hexagonal Co₆MoW (space group P-6m2), +1.6% biaxial strain parallel to (11-20) by DFT-r2SCAN -> magnetic moment 0.51 μB/atom